Simulation summary

crystal & symmetry & theory & electron band mass [m_0] \\
\hline
C$_3$H$_5$N$_5$ & P2$_1$/c & r2SCAN+rVV10 & 5.60 \\
CoAs$_2$ & Pbca & DFT (r2SCAN) & 1.40 \\